First-principles data

| formula | system | functional | mean Mg–C distance (defect Mg to 3 C neighbours) [Å] |
|---|---|---|---|
| 4H-silicon carbide | Mg_Si-P_C pair, 4H, q = -1, point group C3v | PBEsol at r2SCAN's lattice | 2.040 |